Computed values

When S bound to the O vacancy in RuO2 in P42/mnm (S next to 3 Ru and 1 O) is calculated with r2SCAN+rVV10 on rescaled r2SCAN geometries (remark: not checked against measurements; run without spin, though r2SCAN would give the crystal moments), the binding energy of interstitial S to the vacancy (positive if they attract, without zero-point energy) is 4.61 eV and the binding energy of interstitial S to the vacancy (positive if they attract, with zero-point energy from r2SCAN) is 4.65 eV.